Within DFT-r2SCAN, ScNi2In (space group Fm-3m) is found to have a volume-normalised absorption cross-section of a small spherical particle in water over 400–700 nm of 21 μm²/μm³ and a volume-normalised absorption cross-section of a small spherical particle in water over 700–1350 nm of 6.7 μm²/μm³. La5PdAu2 (space group Pbam) was studied in DFT-r2SCAN, where its volume-normalised absorption cross-section of a small spherical particle in water over 400–700 nm equals 26 μm²/μm³ and its volume-normalised absorption cross-section of a small spherical particle in water over 700–1350 nm equals 4.8 μm²/μm³.